Simulation summary

Within rev-vdW-DF2, an adlayer of NiCp on Ni-terminated δ-Ni2Si(100) (axes b < a < c) (1.05 nm² of surface per periodic cell) is found to have a work function (1.0 per nm²) of 4.42 eV, a mean Bader charge per adsorbate (1.0 per nm²) of -0.31 e, a work function (1.9 per nm²) of 4.12 eV, a mean Bader charge per adsorbate (1.9 per nm²) of -0.37 e, a work function (3.8 per nm²) of 3.87 eV and a mean Bader charge per adsorbate (3.8 per nm²) of -0.24 e.
Within r²SCAN, a Ga atom (bonded to 4 O; 3.37 Å from the defect) at an O vacancy (charge +2; the missing O was bonded to 2 In and 1 Ga; nearest metals Ga at 2.1 Å, In at 2.4 Å, In at 2.7 Å, Ga at 3.0 Å and Ga at 3.4 Å) in amorphous indium gallium oxide with an atomic In:Ga ratio of 1:2 (remark: not checked against measurements; a learned potential made the glass; without the cell's charged background, about 0.2 eV higher per unit of positive charge; with the core hole its sign may differ) is found to have an initial-state Ga 1s binding-energy shift (relative to its element's mean in the defect-free film) of 0.54 eV and an initial-state Ga 1s binding-energy shift (relative to the same atom without the defect) of 0.28 eV.